First-principles data

- zinc-blende Ge₀.₅Si₀.₅ in No. 216, gold replacing silicon (AuSi), ordered model, q = +1: HSE06 hybrid DFT (remark: rough, as its electronic state depends on the k-points; rough, as an atom is too loosely held to be harmonic; the force constants are rough) Au–Ge stretching force constant for the 4 nearest Ge neighbors 4.9 eV/Å²